Rb3K2CuAsP (space group R3m, rhombohedral) by r2SCAN+D4+SOC -> excess enthalpy over a mechanical mixture of R-3m Rb3K2CuP2 and R-3m Rb3K2CuAs2 -0.123 meV/atom